Calculated properties

| compound | system | method | remark | I<sub>IR</sub> per cell (in-plane, x + y) [km/mol] |
|---|---|---|---|---|
| alpha-cristobalite SiO<sub>2</sub> (101) surface carrying 4.9 × 10¹⁴ single silanols/cm² | band of the antisymmetric deformation of CH3 bonded to N (12 modes per cell) at the reacting site after the step Zn-O-H* + Hf(NMe2)4 → Zn-O-Hf(NMe2)3* + HNMe2 (earlier: ZnMe2 binds at O-H and loses Me as CH4, then H2O replaces the grafted group's Me with OH, releasing CH4), cell area 1.6 nm² | PBEsol | not checked against measurements; the product may have lower forms; rough, from few k-points | 77 |